First-principles data

rev-vdW-DF2 run on chd adsorbed on Ir(111) precovered with 3.1 acac per nm², 1.61 nm² cell, acac: acetylacetonate, chd: 1,3-cyclohexadiene (remark: the layer has a lower arrangement that the search missed; the search may have missed a lower arrangement of the layer) finished: net Bader charge on the adsorbate = 0.01 e, work function change on adsorption = 0.06 eV, highest harmonic wavenumber of the adsorbate = 3086 cm-1
r2SCAN+rVV10 run on AlEt3/Pd(111) (clean surface), adsorbed as the whole molecule, 0.95 per square nanometre (remark: partly dissociated, with a bond stretched by over 18%; at best metastable, as a reacted form is lower in r2SCAN+rVV10) finished: net Bader charge on the adsorbate = 1.03 e, work function change on adsorption = -1.02 eV
rev-vdW-DF2 run on SiH3SiH2* on Si-terminated CoSi2(111) at a preadsorbed Cp coverage of 4.0 nm⁻², in-plane cell area 1.49 nm² (remark: the surface itself rearranges; the layer has a lower arrangement that the search missed) finished: net Bader charge on the adsorbate = -0.14 e, work function change on adsorption = 0.11 eV, highest harmonic wavenumber of the adsorbate = 2147 cm-1
rev-vdW-DF2 run on OH adsorbed on a (211) rhodium surface already carrying 1.7 acetylacetonate groups per square nanometer, 1.78 nm² cell, acac: acetylacetonate finished: net Bader charge on the adsorbate = -0.41 e, work function change on adsorption = -0.02 eV, highest harmonic wavenumber of the adsorbate = 3354 cm-1
rev-vdW-DF2 run on Al(CH3)2 on Al/Co-terminated CoAl(110) with 6.6 preadsorbed Cl atoms/nm², in-plane cell area 0.91 nm² finished: net Bader charge on the adsorbate = 0.85 e, work function change on adsorption = -0.18 eV, highest harmonic wavenumber of the adsorbate = 3008 cm-1
rev-vdW-DF2 run on SiH3SiH2SiH2/HfSi(210) adsorption system (Si-terminated surface, crystal axes chosen so that b < c < a) (remark: an adsorbate has partly split) finished: net Bader charge on the adsorbate = -1.01 e, work function change on adsorption (one adsorbate per 1.07 nm²) = 0.24 eV, highest harmonic wavenumber of the adsorbate = 2086 cm-1
rev-vdW-DF2 run on CH2C(CH2)NH2 adsorbed on Ni/Si-terminated NiSi(010) (axes b < a < c) finished: net Bader charge on the adsorbate = -0.62 e, work function change on adsorption (one adsorbate per 1.16 nm²) = -1.00 eV, highest harmonic wavenumber of the adsorbate = 3463 cm-1
rev-vdW-DF2 run on AlI3(ads) on (Al,Rh)-terminated RhAl(110) with CH2CHCH2(ads) already present at 3.0 nm⁻², in-plane cell area 1.01 nm² finished: net Bader charge on the adsorbate = 0.04 e, work function change on adsorption = 1.11 eV, highest harmonic wavenumber of the adsorbate = 325 cm-1
rev-vdW-DF2 run on Ti(N(CH3)2)2Cl2 adsorbed on Al-terminated γ-TiAl(110) precovered with 7.3 Cl per nm², in-plane cell area 1.37 nm² (remark: the surface itself rearranges; the layer rearranges into a lower form than its reference; the layer has a lower arrangement that the search missed; the search may have missed a lower arrangement of the layer; may include a further rebuilding of the surface; the layer is metastable) finished: net Bader charge on the adsorbate = -0.04 e, work function change on adsorption = -0.80 eV, highest harmonic wavenumber of the adsorbate = 3038 cm-1
rev-vdW-DF2 run on Al(CH3CH(CH2)CH3)(Me-amd) adsorbed on Al/Cu-terminated θ-CuAl2(101), Me-amd: N,N'-dimethylacetamidinate finished: net Bader charge on the adsorbate = 0.37 e, work function change on adsorption (one adsorbate per 1.88 nm²) = -0.86 eV, highest harmonic wavenumber of the adsorbate = 3049 cm-1
r2SCAN+rVV10 run on SiMe2(NMe2)2 adsorbed on hydroxylated bixbyite In2O3(111), with 3.4 bridging OH per nm², adsorbed as the whole molecule, 0.56 per square nanometre finished: net Bader charge on the adsorbate = 0.09 e, vacuum level shift on adsorption = -0.47 eV
r2SCAN+rVV10 run on Pt(MeCp)Me3 adsorbed on 4H-SiC(0001), with one H on each top Si atom, adsorbed as the whole molecule, 1.02 per square nanometre finished: net Bader charge on the adsorbate = -0.01 e, vacuum level shift on adsorption = -0.11 eV